We ran HSE06 on r2SCAN geometries on an O atom (bonded to 2 Ga and 2 Zn at 1.89 to 2.12 Å) in amorphous Ga-Zn oxide (Ga:Zn = 1:2) (defect-free, quenched sample 1) (remark: such values missed their lab check; a learned potential made the glass) and found that its C_Q (e²qQ/h) of ¹⁷O is 1.29 MHz.

We ran r2SCAN-D4/SMD//B3LYP-D4 on the aqueous cleavage of the Si-N bond of Si(OH)3-NH2 (a cluster model of silicon nitride) by acetic acid (with 3 extra explicit water molecules and 1 M etchant, via an associative route) (remark: this method missed its lab check; the change with temperature is unreliable; ωB97M-V's Si-N barriers are far below those from measured etch rates) and found that its log10 of the Eyring rate constant per bond (s⁻¹) at 80 °C and 1 M etchant is 8.7.

We ran ωB97M-V//ωB97X-D3(BJ) on dissociative electron attachment to gas-phase FeBr2(CO) yielding Br⁻ and FeBr(CO) (remark: not checked against measurements) and found that its thermochemical threshold Eth(0 K) is -0.21 eV.

We ran PBE0-D3(BJ) on gaseous [Zn(nPr)2]2 and found that its Zn-L bond length (L bound through C) is 1.947 Å, its IAO atomic charge at the Zn center is 1.13 e, its q_Bader(Zn), central atom is 0.78 e and its internuclear distance between the central atoms is 3.104 Å.

We ran r2SCAN-D4//ωB97X-D3(BJ) on the gas-phase dissociative ionization e⁻ + ReCl3 → ReCl2⁺ + Cl + 2 e⁻ (remark: not checked against measurements) and found that its thermochemical threshold Eth(0 K) is 12.17 eV.

When cleavage of the PtBr(CO)2–Br bond in gas-phase PtBr2(CO)2 is calculated with r2SCAN-D4//ωB97X-D3(BJ) (remark: not checked against measurements), the dissociation energy at 0 K is 2.88 eV.

We ran B3LYP-D4/C-PCM with 12 explicit outer waters on aqueous [Co(HO2)(H2O)5]²⁺ (octahedral, quintet, ligand bound by 1 O, protonated at O; ligand, in any protonation state: peroxide) (remark: a ligand is largely a radical, so the oxidation state is only formal) and found that its avg. d(Co–O_ligand) is 2.216 Å, its mean bond length ⟨Co–Ow⟩ is 2.113 Å, its number of solute–outer water hydrogen bonds with the solute as donor is 10 and its no. of H-bonds accepted from outer H₂O is 1.

When a Cl atom (bonded to B) of intact adsorbed BCl3 on bare (0001) surface of α-Al2O3 (adsorbate coverage of 0.73 per nm²) is calculated with PBEsol ΔSCF on r2SCAN+rVV10 geometries (remark: not checked against measurements; at best metastable, as a reacted form is lower; a bond of the surface opens), the ΔEB(Cl 2p3/2) relative to B-bonded Cl in BCl3 gas is -1.83 eV.

When H2O adsorbed on fluorinated monoclinic ZrO2(001), with 7.5 bridging F per nm² (coverage 0.93 per nm², intact) is calculated with r2SCAN+rVV10, the min. d(O–Zr), adsorbate O to surface Zr is 2.30 Å, the shortest H-bond length, O-H···O, measured from the adsorbate's H to the acceptor O is 1.95 Å and the largest change in O-H bond length on adsorption is 0.022 Å.

When a free-standing 0.63 nm thick (110) film of RhAl (space group Pm-3m) (3 atomic layers, with 8 F atoms/nm² adsorbed in an ordered layer on the top face) is calculated with r2SCAN meta-GGA (remark: not checked against measurements), the E_ads per F atom (vs. ½ F2, negative = exothermic, ZPE excluded) is -3.74 eV.

We ran PBEsol on rescaled r2SCAN geometries on an unsupported 1.1-nm-thick nanosheet with (100) faces, made of molybdenum (space group Im-3m, No. 229) (7 layers of atoms, upper face decorated with ordered chlorine adatoms (10.1 nm⁻²), J ∥ [011], T = 300 K) (remark: not checked against measurements; the adsorbed atoms are so close that they probably repel and overlap) and found that its Sharvin conductance per unit width is 12.4 G₀/nm, its conductance per unit cross-section in the ballistic limit is 0.878 ×10¹⁵ S/m², its area-normalized ballistic conductance relative to bulk is 0.711 and its conductivity relative to bulk at the same constant relaxation time is 0.339.

When an In atom (bonded to 5 O at 2.07 to 2.29 Å) in amorphous indium gallium zinc oxide with an atomic ratio of In:Ga:Zn = 2:1:1 (quenched structure 5, no defects) is calculated with HSE06 on r2SCAN geometries (remark: such values missed their lab check, which had only other elements; a learned potential made the glass), the ¹¹⁵In NMR quadrupolar coupling parameter C_Q is -228 MHz.

When [TeO(HO2)(OH)4]⁻(aq) (octahedral, singlet, ligand bound by 1 O, protonated at O; ligand, in any protonation state: peroxide) is calculated with ωB97M-V/SMD//B3LYP-D4 with no outer waters, the Wiberg bond order of the Te–O bond to the ligand is 0.47, the Te–O(oxo) Wiberg bond order is 0.94, the lowest Te–hydroxide bond order (Wiberg) is 0.55 and the highest WBI among the Te–OH bonds is 0.57.

When one Cr atom on suspended single-layer h-BN with a 21.8° tilt GB made of 5-7 rings, N-N bonded is calculated with RPBE on r2SCAN+rVV10 geometries (remark: the same calculation in r2SCAN+rVV10 missed its lab check), the binding energy at the global-minimum site with respect to the free atom, positive if bound is 1.68 eV, the ETS − E_free atom for penetration through the sheet is 1.28 eV, the most favourable site energy, adatom on the perfect sheet taken as zero is -1.82 eV and the energy relative to an adatom on the pristine sheet at the transition state for passing through is 1.14 eV.

When an N atom (bonded to 2 Al at 1.84 to 1.90 Å and 2 Ga at 1.95 to 2.00 Å; 1.8 Å from the defect's centre; 1.3 Å into the Al0.25Ga0.75N from the interface at the metal face (0001) of Al0.25Ga0.75N) at an Al dangling bond (backed by three N) (charge +1; 1.2 Å into the Al0.25Ga0.75N from the interface at the metal face (0001) of Al0.25Ga0.75N) in a stack of Si3N4/Al0.25Ga0.75N (polar faces) is calculated with HSE06 ΔSCF (remark: atoms' shifts narrowly missed their lab check; one small model of the interface), the N 1s core-level shift relative to the mean binding energy inside defect-free Al0.25Ga0.75N is 0.55 eV.

When the reaction [C4H9S]* + W(CO)6 → [C4H9S]W(CO)5* + CO at a full inhibitor layer of butanethiol (bound by BuSH → C4H9S* + ½ H2; 5.6 per nm²), less one molecule per cell, on clean TiN (100) facet (1.78 nm² surface unit cell) is calculated with rev-vdW-DF2//r2SCAN+rVV10 (remark: not checked against measurements; other bonds change too; the reference layer relaxed to a lower form), the energy change of reaction from isolated reactants to adsorbed products is 2.06 eV.

We ran HSE06-D3(BJ)//r2SCAN+rVV10 on the reaction SiH2Br2(g) → SiH2Br* + Br* (dissociative adsorption) at the two atoms of one dimer (bare Si and bare Si) on H-terminated Si(001)-2×1 (except at the reaction site) (2.36 nm² surface cell) (remark: not checked against measurements) and found that its E(pre-reaction complex) − E(surface) − E(gas-phase reactant) is -0.67 eV and its E_rxn of the product vs. separated reactants is -2.81 eV.

We ran rev-vdW-DF2 on AlHCp adsorbed on Al/Ni-terminated NiAl(110) (remark: some starts fell apart, so it may be short-lived) and found that its q_Bader(ads) is 0.20 e, its ΔΦ upon adsorption (1 adsorbate per 0.94 nm²) is -0.66 eV and its highest unscaled harmonic adsorbate frequency ω_max is 3152 cm⁻¹.

When an in-plane V_S–V_S divacancy in free-standing monolayer 1T-ZrS2 is calculated with dielectric-dependent range-separated hybrid r2SCAN (remark: a shallow level, mostly set by the cell's size; depends on the cell's size; such values missed their lab check), the E(1+/0) - E_VBM is 2.20 eV, the E_CBM - E(1+/0) is 0.66 eV and the CTL (+1/0) w.r.t. vacuum is -5.31 eV.

When the electron-induced dipolar dissociation of gaseous GeCl2Br into Br⁻ and GeCl2⁺ is calculated with PBE0-D3(BJ)//ωB97X-D3(BJ) (remark: not checked against measurements), the thermochemical threshold Eth(0 K) is 8.28 eV.

We ran ωB97M-V//ωB97X-D3(BJ) on the gas-phase EI fragmentation pathway HfCl2Br2 + e⁻ → HfCl2Br + Br⁺ + 2e⁻ (remark: not checked against measurements) and found that its thermochemical threshold Eth(0 K) is 16.15 eV.

We ran HSE06 hybrid DFT on an O vacancy in the near-interface region of SiO2 on strained Si0.5Ge0.5(001) (matched to Si) (2-coordinate site (bonded to Si) in a-SiO2, 5.6 Å away from interface 2, electron chemical potential at the Si0.5Ge0.5 VBM, O2 molecules as reservoir) (remark: one site in one model; not checked against measurements) and found that its E_f (q = 0) is 5.69 eV.

When the aqueous cleavage of the Si-O bond of Si(CH3)2(CH2OC(O)(C(CH3)(=CH2)))-OCH2CH3 by OH⁻ (with 3 extra explicit water molecules and 1 M etchant, via an associative route) is calculated with ωB97M-V/SMD//B3LYP-D4 (remark: this method missed its lab check; the change with temperature is unreliable), the Gibbs energy of activation at 80 °C taken as the largest increase from the reactants or any preceding minimum is 66.7 kJ/mol and the log10 of the Eyring rate constant per bond (s⁻¹) at 80 °C and 1 M etchant is 3.0.

We ran r2SCAN on r2SCAN+rVV10 geometries on a (100) slab in vacuum with 8 cation layers cleaved from bulk rock-salt MgO (space group Fm-3m) (in-plane cell optimized, areas taken as A0 (as cut), no surface passivation) (remark: not checked against measurements) and found that its surface energy σ (mean of both faces) is 1.07 J m-2, its energy relative to the bulk rock salt (Fm-3m) phase is 146.5 meV per cation and its absolute difference in E_vac between the top and bottom surfaces is 0.00 eV.